rev-vdW-DF2 predicts that homoepitaxial Rh adatom on Rh(100) has a shortest bond between an Rh atom of the adsorbate and an Rh atom of the surface of 2.53 Å.